Computed values

| Formula | Space group | Functional | Mean atomic volume [Å^3/atom] |
|---|---|---|---|
| Ga2AlAs3 | P3m1 | DFT-PBEsol | 23.3 |
| ordered SnS$_{0.5}$Se$_{0.5}$ | #166 | DFT-PBE | 26.4 |